Simulation summary

We ran GGA-PBEsol on Zr3Ti3Ge2Si in P-62m, no. 189 and found that its ρ(300 K) is 42.6 micro-ohm cm.